Computed values

Q: What does DFT (r2SCAN) give for an O atom (neighbours Ga at 1.93 Å (which has 4 O), In at 2.04 Å (4 O), In at 2.22 Å (5 O), Zn at 2.23 Å (5 O); 2.28 Å from the defect) at an O vacancy holding one H (charge -1; as H on metal; the missing O was bonded to 1 In, 2 Ga and 1 Zn; nearest metals Ga at 1.8 Å, Ga at 2.2 Å, In at 2.5 Å, Ga at 3.0 Å and Zn at 3.2 Å) in amorphous In-Ga-Zn-O (In:Ga:Zn = 3:2:1) (remark: such values missed their lab check; a learned potential made the glass; it may ionize in a larger cell; metals trap two of the electrons, and in HSE06 such forms are almost never as stable as charge +1; includes a lasting rearrangement of the glass)?
A: The ¹⁷O NMR quadrupolar coupling parameter C_Q is 3.37 MHz and the EFG tensor asymmetry is 0.72.

Task: estimate the DD-RSH-CAM result for a Co interstitial defect (Coᵢ) in Al₄Sb₃As (space group P4̄3m) (atomically ordered alloy) (remark: a lower state may be missing; a less sure level; this method missed its lab check on levels).
Answer: emission FWHM at 300 K for electron capture in charge state +2 0.18 eV

Task: estimate the HSE06+rVV10 on r²SCAN+rVV10 geometries result for isolated Hf atom on substrate-free 1H-WSe₂ single layer with two side-by-side through-thickness Se divacancies (remark: the same calculation in r2SCAN+rVV10 missed its lab check; at its deepest site the atom has taken the place of one W, which it pushed off).
Answer: E_sheet + E_free atom − E_sheet+atom at the most stable site 6.87 eV and energy at the most stable site relative to an adatom on the pristine sheet -5.22 eV

Q: What does r²SCAN+rVV10 on rev-vdW-DF2 geometries give for an ordered monolayer of the carboxylic acid C12H22O2 (R-COOH → RCOO* + ½ H2, R = undec-10-enyl) on clean Au(111) (3.92 molecules/nm², 2 per cell) (remark: this kind of calculation missed its lab check; such changes were mostly too negative; without the herringbone reconstruction)?
A: The work function change upon coating is -0.46 eV.

Task: estimate the HSE06 on r²SCAN geometries result for Ca replacing Al at a screw-type threading dislocation with a c-type Burgers vector in AlN (space group P6₃mc) (screw dislocation, b = [0001], line parallel to b, lowest-energy core configuration found, 1 defect per 10.0 Å of dislocation length) (remark: not checked against measurements).
Answer: equilibrium charge state q at the dislocation core for EF = E_VBM + Eg/2 -1 e, most stable charge state in the bulk with the Fermi level at mid-gap -1 e, (0/-1) transition level above the bulk valence band maximum for the defect at the dislocation core 2.03 eV, bulk defect level (+1/0) above Ev 0.37 eV and bulk defect level (0/-1) above Ev 0.99 eV

Task: estimate the r²SCAN+rVV10 result for the band of the bend of CH bonded to two C and Ru (mixed with the C-C stretch of CH bonded to two C and Ru; wag of CH2 bonded to two C; the highest in wavenumber of 8 such; 2 modes per cell) at the reacting site after the step Ru(chd)(CO)3 → Ru(chd)(CO)2* + CO (chd = 1,3-cyclohexadiene) on α-cristobalite SiO2(101) with 4.9 single silanols per nm² (1.6 nm² cell) (remark: not checked against measurements; the product may have lower forms).
Answer: IR intensity per cell with the field normal to the surface 3.1 km/mol

Task: estimate the r²SCAN on HSE06 geometries result for a Zn substitutional on Al next to a missing O atom (Zn_Al–V_O) in alpha-Al₂O₃ (space group R3̄c) (charge 0, spin 1/2, about C1 symmetry, nucleus: O with 3 Al at 1.80 to 1.94 Å and 1 Zn at 2.17 Å, 2.17 Å from the atom with the most spin) (remark: in a test radical the isotropic part was over 25% off the all-electron value).
Answer: ¹⁷O hyperfine coupling (Axx + Ayy + Azz)/3 -25.3 MHz and ¹⁷O dipolar hyperfine coupling T (A∥ = a_iso + 2T) -5.57 MHz

Task: estimate the ωB97X-D3(BJ) result for gaseous ScH(NMe2)2 (name: bis(dimethylamido)hydridoscandium).
Answer: vibrational zero-point energy 4.587 eV

Task: estimate the PBEsol ΔSCF on HSE06 geometries result for an O atom (bonded to 2 Si at 1.61 to 1.62 Å with an angle of 138°; 2.0 Å from the defect's centre; 3.5 Å into the amorphous SiO2 from the interface) at a Si dangling bond (backed by three O) with added F (charge 0; 2.6 Å into the amorphous SiO2 from the interface) in a stack of SiO2 on Si(001) (model 4) (remark: atoms' shifts narrowly missed their lab check; one small model of the interface).
Answer: oxygen 1s binding energy minus its average over the interior of the amorphous SiO₂ lacking the defect -0.06 eV, initial-state O 1s CLS vs. the mean line of the defect-free a-SiO₂ interior 0.03 eV and total minus initial-state O 1s BE shift, both measured from the mean line inside the amorphous SiO₂ with the defect absent -0.09 eV

Task: estimate the r²SCAN+rVV10 result for a free-standing (101) film of 8 cation layers cut from polar orthorhombic (Pca21) Hf0.5Zr0.5O2 (polar axis c, Hf and Zr in alternate planes, with 2 H2O taken up on each face per 37 Å² cell) (remark: not checked against measurements; it may have no barrier to the lower form; sensitive to the arrangement of H; only metastable).
Answer: vacuum level difference between the polar faces (positive minus negative) -2.00 eV

Task: estimate the RPBE + harmonic transition-state theory on rescaled r²SCAN geometries and vibrations result for an added carbon atom in amorphous WN (averaged over cells, tunneling neglected) (remark: not checked against measurements; a most stable site has a host atom moved to another place, and a lower one may have been missed; a lower path may have been missed; a cell of the glass isn't fully settled; the settled glass's own saddles weren't calculated, which makes the barrier unsure; an unconverged hop may be higher; for H in metallic glasses such barriers are mostly above the measured ones; a learned potential made the glass; may be off by several orders of magnitude).
Answer: log10 of the diffusion coefficient in m²/s at 25 °C -59.9, log10 of the diffusion coefficient in m²/s at 100 °C -49.2 and log10 of the diffusion coefficient in m²/s at 400 °C -30.2

Task: estimate the LAK on r²SCAN geometries result for an In atom (bonded to 4 O; to 5 O without the defect; 2.76 Å from the defect) at interstitial H (charge +1; as a hydroxyl; nearest metals In at 2.6 Å, In at 2.6 Å, Zn at 2.7 Å, In at 2.8 Å and In at 3.3 Å) in amorphous In-Ga-Zn-O (In:Ga:Zn = 10:1:1) (remark: such values missed their lab check, which had only other elements; a learned potential made the glass).
Answer: ¹¹⁵In nuclear quadrupole coupling constant (C_Q) -265 MHz